First-principles data

LDA gives a (110) slab of B2 AlRu (thickness t = 8.4 Å) an electron work function of 4.93 eV.

GGA-PBE predicts that a (100) slab of hafnium nickel silicide (HfNi2Si2) (space group No. 139) (thickness t = 3.8 Å) has an electron work function of 4.43 eV.